[r2SCAN] hexagonal AsCdNa (space group P-62m): E_f = -0.46 eV atom⁻¹
[PBEsol] rhombohedral Al3Cu2Ni8Ta2Zn5 (space group R3m): E_f = -0.34 eV atom⁻¹
[r²SCAN+rVV10] monoclinic S3Ti2 (space group P2_1/m): E_f = -1.64 eV atom⁻¹
[r2SCAN] triclinic AgF5OTe (space group P-1): E_f = -1.75 eV atom⁻¹